[rev-vdW-DF2] atomic I adsorbed on Ir(111) precovered with 1.9 hfac per nm², 1.61 nm² cell, hfac: hexafluoroacetylacetonate: net adsorbate charge (Bader partitioning of the electron density) = 0.14 e, work-function difference between the surface with and without the adsorbate = -0.32 eV, upper end of the adsorbate's harmonic vibrational spectrum = 131 cm^-1
[r2SCAN+rVV10] hexafluorobutadiene adsorbed on bare MgO(100), coverage 0.71 per nm², intact (remark: at best metastable, as a reacted form is lower in r2SCAN+rVV10): Bader net charge on the adsorbed molecule or its fragments = -0.43 e, adsorption-induced vacuum level shift = 0.94 eV
[rev-vdW-DF2] Hf(cyclo[CCHCHCHCH])Cl adsorbed on Hf/N-terminated HfN(100): net adsorbate charge (Bader partitioning of the electron density) = -0.58 e, adsorbate-induced work function change, one adsorbate per 1.03 nm² = 0.66 eV, upper end of the adsorbate's harmonic vibrational spectrum = 3127 cm^-1
[rev-vdW-DF2] Mo((CH3)3CN)2Cl2 adsorbed on Mo(110) precovered with 11.4 O per nm², 1.75 nm² cell (remark: the layer rearranges into a higher form than its reference, and a lower one may exist; it may split as it lands; the layer has a lower arrangement that the search missed): net adsorbate charge (Bader partitioning of the electron density) = -1.20 e, work-function difference between the surface with and without the adsorbate = -1.01 eV, upper end of the adsorbate's harmonic vibrational spectrum = 3103 cm^-1
[rev-vdW-DF2] PFO adsorbed on Co(0001): net adsorbate charge (Bader partitioning of the electron density) = -0.43 e, adsorbate-induced work function change, one adsorbate per 0.85 nm² = 0.43 eV, upper end of the adsorbate's harmonic vibrational spectrum = 976 cm^-1
[rev-vdW-DF2] SiH2Cl on silicon-terminated tetragonal MoSi2(112) with a pre-existing (CH3)3CN coverage of 2.4 per nm², 1.65 nm² cell: net adsorbate charge (Bader partitioning of the electron density) = -0.23 e, work-function difference between the surface with and without the adsorbate = 0.36 eV, upper end of the adsorbate's harmonic vibrational spectrum = 2209 cm^-1
[r2SCAN+rVV10] methanol vapor adsorbed on unpassivated Ni(100), coverage 1.04 per nm², intact: Bader net charge on the adsorbed molecule or its fragments = 0.02 e, ΔΦ_ads = -1.05 eV, absolute value of the Hirshfeld magnetic moment on the adsorbate = 0.01 Bohr magnetons
[rev-vdW-DF2] CHCHCHCCH adsorbed on Al-terminated NiAl(100): net adsorbate charge (Bader partitioning of the electron density) = -3.32 e, adsorbate-induced work function change, one adsorbate per 1.0 nm² = -0.14 eV, upper end of the adsorbate's harmonic vibrational spectrum = 3013 cm^-1
[rev-vdW-DF2] CH3C(CH3)NCHCH on Al-terminated Ni2Al3(10-11): net adsorbate charge (Bader partitioning of the electron density) = -2.29 e, adsorbate-induced work function change, one adsorbate per 1.21 nm² = -0.29 eV, upper end of the adsorbate's harmonic vibrational spectrum = 2988 cm^-1
[r2SCAN+rVV10] acetic acid adsorbed on bare IrO2(110), coverage 0.83 per nm², intact (remark: the thin slab distorts; at best metastable, as a reacted form is lower in r2SCAN+rVV10): Bader net charge on the adsorbed molecule or its fragments = 0.15 e, ΔΦ_ads = -0.94 eV
[rev-vdW-DF2] SiH2Cl/TaSi2(10-12) (Si termination, N(CH3)2 precoverage 3.9 nm⁻²), 1.53 nm² cell (remark: the layer rearranges into a higher form than its reference, and a lower one may exist): net adsorbate charge (Bader partitioning of the electron density) = -0.62 e, work-function difference between the surface with and without the adsorbate = 0.36 eV, upper end of the adsorbate's harmonic vibrational spectrum = 2069 cm^-1
[rev-vdW-DF2] TiF/Al-terminated Al3Ti(110) with an C precoverage of 10.7 nm⁻², 1.4 nm² cell (remark: the surface itself rearranges; the layer has a lower arrangement that the search missed; may include a further rebuilding of the surface): net adsorbate charge (Bader partitioning of the electron density) = 0.41 e, work-function difference between the surface with and without the adsorbate = 0.01 eV, upper end of the adsorbate's harmonic vibrational spectrum = 470 cm^-1